Simulation summary

crystal; symmetry; theory; result
monoclinic CoZnGe2O6; C2/c; a test of r2SCAN+U's magnetic order (no splitting calculated); mean AM spin splitting at the HSE06 level 0.000 eV
tetragonal Sn2AgRhLa; P4/nmm; DFT-r2SCAN; magnetization M 0.0 Bohr magnetons per atom
orthorhombic NiSc4Si5; Pmmn; DFT-PBE; mean atomic volume 17 Å3/atom
cubic Ni16Lu6Si7; Fm-3m; DFT-r2SCAN; mean atomic volume 13 Å3/atom